{"formula": "transition state of the gas-phase ligand exchange TiH(CH3)Cp2 + SiH4 → TiH2Cp2 + SiH3CH3", "case": "singlet-state reaction", "xc": "ωB97X-D3(BJ)", "Ti-C distance (breaking bond) [Å]": 2.46, "Ti-C Mayer bond order (breaking bond)": 0.49, "Si-H distance (breaking bond) [Å]": 1.70, "Si-H Mayer bond order (breaking bond)": 0.34, "Ti-H distance (forming bond) [Å]": 1.69, "Ti-H Mayer bond order (forming bond)": 0.47}
{"formula": "reactant complex of the gas-phase insertion Ti(CH3)2Cp2 + SiCl2 → Ti(SiCl2CH3)(CH3)Cp2", "case": "multiplicity = 1", "xc": "ωB97X-D3(BJ)", "Ti-C distance (bond that the reaction breaks) [Å]": 2.35, "Ti-C Mayer bond order (bond that the reaction breaks)": 0.61, "Ti-Si distance (bond that the reaction forms) [Å]": 4.28, "Ti-Si Mayer bond order (bond that the reaction forms)": 0.10, "Si-C distance (bond that the reaction forms) [Å]": 2.02, "Si-C Mayer bond order (bond that the reaction forms)": 0.79}
{"formula": "association complex formed by Ti(CH3)Cl3 and Al(C2H5)3 in the gas phase before they exchange ligands to yield Ti(C2H5)Cl3 and Al(C2H5)2(CH3)", "case": "multiplicity = 1", "xc": "ωB97X-D3(BJ)", "Ti-C distance (bond that the reaction breaks) [Å]": 2.00, "Ti-C Mayer bond order (bond that the reaction breaks)": 1.22, "Al-C distance (bond that the reaction breaks) [Å]": 1.97, "Al-C Mayer bond order (bond that the reaction breaks)": 1.02, "Ti-C distance (bond that the reaction forms) [Å]": 3.77, "Ti-C Mayer bond order (bond that the reaction forms)": 0.00}